First-principles data

Within PBEsol, Fe5Ge2 (C2/m) (no spin) is found to have a density of electronic states g(E) within roughly 0.2 eV on either side of the Fermi level of 1.416 states/eV per atom and an energy relative to the ferromagnetically initialized state of 116.8 meV per Fe atom.

Within WC, Ti3PtSi4 (Pm) is found to have a density of electronic states g(E) within roughly 0.2 eV on either side of the Fermi level of 0.625 states/eV per atom.

Within r2SCAN, mitrofanovite Pt3Te4 (R-3m) (at 2 GPa) is found to have a density of electronic states g(E) within roughly 0.2 eV on either side of the Fermi level of 0.304 states/eV per atom.

Within HSEsol, Pd2Nb5 (I4/mmm) is found to have a density of electronic states g(E) within roughly 0.2 eV on either side of the Fermi level of 0.722 states/eV per atom.

Within r2SCAN, PbCr2MnSe6 (R3) is found to have a density of electronic states g(E) within roughly 0.2 eV on either side of the Fermi level of 0.298 states/eV per atom, a DOS spin polarization near EF of 79.47 % and a highest spin magnetic moment among all atomic sites of 3.842 μB.

Within PBEsol, SrTi2HfO6 (P4/mmm) (at 6 GPa) is found to have a density of electronic states g(E) within roughly 0.2 eV on either side of the Fermi level of 0.440 states/eV per atom.

Within r2SCAN, Al2CuNi (P4/mmm) (-1% biaxial strain in the (001) plane) is found to have a density of electronic states g(E) within roughly 0.2 eV on either side of the Fermi level of 0.216 states/eV per atom, an avg. Fermi velocity vF of 9.304 10⁵ m/s, a strain energy of 1.305 meV/atom and an average in-plane stress (σxx + σyy)/2 (tensile > 0) of -1.723 GPa.

Within r2SCAN, CuCsAs (C2/m) (-0.5% biaxial strain in the (100) plane) is found to have a density of electronic states g(E) within roughly 0.2 eV on either side of the Fermi level of 0.620 states/eV per atom.

Ni4HfMg (F-43m) was studied in LDA (VWN), where its density of electronic states g(E) within roughly 0.2 eV on either side of the Fermi level equals 0.687 states/eV per atom.

Within PBEsol, Ca2Au2Cu3 (C2/m) is found to have a density of electronic states g(E) within roughly 0.2 eV on either side of the Fermi level of 0.311 states/eV per atom.

CrMn2Se4 (P-42m) was studied in rev-vdW-DF2+SOC (remark: doubtful: the run may have ended in a false, metastable or unconverged electronic or spin state), where its density of electronic states g(E) within roughly 0.2 eV on either side of the Fermi level equals 1.121 states/eV per atom, its highest spin magnetic moment among all atomic sites equals 3.539 μB and its magnitude of the largest atomic orbital magnetic moment equals 0.036 μB.

Ag2Ca (Imma) (+1% biaxial strain in the (001) plane) was studied in mBEEF (remark: doubtful: the k-mesh, or the interpolation on it, may be too coarse), where its density of electronic states g(E) within roughly 0.2 eV on either side of the Fermi level equals 0.373 states/eV per atom.

Within r2SCAN, Pb3Al2La2Ge (P3m1) is found to have a density of electronic states g(E) within roughly 0.2 eV on either side of the Fermi level of 0.505 states/eV per atom.

Within r2SCAN, Sc5In3 (I4/mmm) is found to have a density of electronic states g(E) within roughly 0.2 eV on either side of the Fermi level of 1.116 states/eV per atom.

Sr2NiI (P21/m) was studied in vdW-DF2, where its density of electronic states g(E) within roughly 0.2 eV on either side of the Fermi level equals 0.553 states/eV per atom.

Within r²SCAN+SOC, AlPt2 (P63/mmc) is found to have a density of electronic states g(E) within roughly 0.2 eV on either side of the Fermi level of 0.310 states/eV per atom.